DFT results

PBEsol gives RuCoAl2 (Fm-3m) a ρ of 7.192 g/cm3, a ⟨dNN⟩ of 2.522 Å, an a-axis length of 5.825 Å and an average of the 8 shortest interatomic distances from the Ru site of 2.522 Å.

PBEsol gives a 2D sheet of SnTe an ionization potential of 4.0 eV.

PET-OMat-S (machine-learned potential) gives FePt2Ni3 (No. 123) (+2% isotropic strain within the (001) plane) an energy difference ΔE with respect to the unstrained lattice of 4.994 meV/atom and an avg. in-plane stress (+ = tension) of 2.835 GPa.

rev-vdW-DF2 predicts that WSSe (P-6m2) has a volume per atom of 19 Å³ per atom.